DFT results

| compound | system | method | remark | isotropic hyperfine constant a(²⁹Si) [MHz] | anisotropic HF interaction constant b for ²⁹Si (defined by A∥ = a + 2b) [MHz] |
|---|---|---|---|---|---|
| 4H-SiC | Ga on the Si site next to Sc on the Si site, 4H polytype, charge -1, spin 1/2, on the hexagonal site of Si and the quasi-cubic site of Si, about Cs symmetry, nucleus: Si with 4 C at 1.83 to 1.88 Å, 1.83 Å from the atom with the most spin, mean of 2 alike | DD-PBE0 on HSE06 geometries | the isotropic part lacks core polarization | 24.4 | 0.44 |
| Si | substitutional Sb next to substitutional Se, charge 0, spin 1/2, about C3v symmetry, nucleus: Si with 4 Si at 2.36 Å, 5.8 Å from the atom with the most spin, mean of 6 alike | r²SCAN on HSE06 geometries | probably depends on the cell's size; the isotropic part lacks core polarization | -19.9 | -0.46 |